{"formula": "rearranged form of bare monoclinic HfO2(001)", "case": "recoil ejection of Hf from the surface, single recoil event of 15.09 eV, Hf knocked outward at 0° to the surface normal, starting 0.92 Å below the highest atom, 5 Hf-O bonds to the substrate, 1.06 nm² supercell at 0 K", "xc": "r2SCAN molecular dynamics", "remark": "may be off, as the trajectory didn't conserve energy well", "instantaneous restoring force experienced by Hf at time 136.87 fs [eV/Å]": 0.98, "instantaneous restoring force experienced by Hf at time 174.1 fs [eV/Å]": -0.39, "instantaneous restoring force experienced by Hf at time 217.67 fs [eV/Å]": -0.98}